Calculations on rhombohedral potassium niobate with DFT (PBEsol) (remark: doubtful) yield a directionally averaged hole effective mass (harmonic mean) of 1.587 mₑ.
Calculations on sodium germanate [Cmc2$_{1}$, No. 36] ((001)-plane biaxial strain: +0.75%) with DFT (PBEsol) yield a directionally averaged hole effective mass (harmonic mean) of 3.294 mₑ, a strain-induced change in total energy of 0.540 meV per atom and an average in-plane normal stress (+ tensile, − compressive) of 0.878 GPa.
With r2SCAN meta-GGA, we obtain for a sheet of InF (remark: doubtful) a directionally averaged hole effective mass (harmonic mean) of 0.658 mₑ.
Calculations on Cs$_{2}$CdHgCl$_{6}$ [Fm$\bar{3}$m, No. 225] with PBE+SOC (remark: doubtful) yield a directionally averaged hole effective mass (harmonic mean) of 0.601 mₑ.
Calculations on Li$_{2}$ScBiS$_{4}$ [C2/m, No. 12] with mBJ yield a directionally averaged hole effective mass (harmonic mean) of 0.717 mₑ.
With DFT (PBEsol), we obtain for ZnSnGe$_{2}$O$_{7}$ [C2, No. 5] a directionally averaged hole effective mass (harmonic mean) of 2.388 mₑ.
With DFT-LDA, we obtain for SnHgS2 [R3m] a directionally averaged hole effective mass (harmonic mean) of 0.753 mₑ.
With vdW-DF-cx, we obtain for Sr$_{4}$AlVO$_{8}$ [C2/m, No. 12] (remark: doubtful) a directionally averaged hole effective mass (harmonic mean) of 2.940 mₑ.
Calculations on SbTaCl8 [P2] with DFT (PBE) yield a directionally averaged hole effective mass (harmonic mean) of 1.828 mₑ.
Calculations on Mg$_{2}$GeTiO$_{6}$ [Cc, No. 9] with r2SCAN meta-GGA yield a directionally averaged hole effective mass (harmonic mean) of 3.758 mₑ.
Calculations on Y$_{3}$In$_{2}$Al$_{2}$GaN$_{8}$ [Cm, No. 8] (+1.2% uniaxial strain parallel to [100]) with DFT (PBEsol) yield a directionally averaged hole effective mass (harmonic mean) of 1.075 mₑ, a strain-induced change in total energy of 1.485 meV per atom and an applied uniaxial stress (σ > 0 for tension) of 3.280 GPa.
Calculations on GeTiO$_{4}$ [Cmmm, No. 65] with DFT (PBE) yield a directionally averaged hole effective mass (harmonic mean) of 1.766 mₑ, a G$_{H}$ of 118.4 GPa, a Hill-averaged Young's modulus of 299.1 GPa, a ν$_{VRH}$ of 0.264 and a longitudinal acoustic velocity (polycrystalline average) of 8.611 km s⁻¹.
With GLLB-SC, we obtain for MgGeO$_{2}$ [P4mm, No. 99] (at a pressure of 6 GPa) (remark: doubtful) a directionally averaged hole effective mass (harmonic mean) of 2.181 mₑ.
Calculations on HfGeSi$_{2}$O$_{8}$ [C2, No. 5] with DFT (PBE) (remark: doubtful) yield a directionally averaged hole effective mass (harmonic mean) of 2.796 mₑ.
With DFT (PBEsol), we obtain for perovskite cesium cadmium fluoride ((001) plane strained biaxially by -2.4%, remaining dimensions unchanged) (remark: doubtful) a directionally averaged hole effective mass (harmonic mean) of 0.895 mₑ.
Calculations on Cd3ZnSe4 [Cm] with PW91 yield a directionally averaged hole effective mass (harmonic mean) of 0.190 mₑ.
With mBJ, we obtain for Ba$_{2}$ZrTiO$_{6}$ [Pmm2, No. 25] (remark: doubtful) a directionally averaged hole effective mass (harmonic mean) of 1.624 mₑ.
Calculations on Mg$_{2}$HgSeTe$_{2}$ [P3m1, No. 156] with DFT (PBEsol) yield a directionally averaged hole effective mass (harmonic mean) of 0.170 mₑ, a G$_{H}$ of 12.94 GPa, a Hill-averaged Young's modulus of 35.06 GPa, an elastic stiffness coefficient c$_{11}$ of 63.79 GPa and an elastic stiffness coefficient c$_{12}$ of 32.65 GPa.
Calculations on Ge$_{3}$SiO$_{8}$ [R$\bar{3}$, No. 148] ((0001)-plane biaxial strain: -1.2%) with r2SCAN+D3(BJ) yield a directionally averaged hole effective mass (harmonic mean) of 1.219 mₑ.
With PBE+D3(BJ), we obtain for Mg$_{3}$Zn$_{2}$Se$_{5}$ [Immm, No. 71] (remark: doubtful) a directionally averaged hole effective mass (harmonic mean) of 0.452 mₑ.
Calculations on OsSbSe [P21/c] (+0.8% biaxial strain in the (001) plane) with DFT (PBEsol) (remark: doubtful) yield a directionally averaged hole effective mass (harmonic mean) of 0.807 mₑ.
With r2SCAN meta-GGA, we obtain for TlAlH$_{4}$ [P4/mmm, No. 123] a directionally averaged hole effective mass (harmonic mean) of 0.402 mₑ.
With DFT (PBE), we obtain for a sheet of Mo2SeS3 (-1.6% uniaxial strain along a shortest lattice vector) a directionally averaged hole effective mass (harmonic mean) of 0.600 mₑ.
Calculations on HgPbSSe [Pmm2] with DFT (PBE) (remark: doubtful) yield a directionally averaged hole effective mass (harmonic mean) of 0.919 mₑ.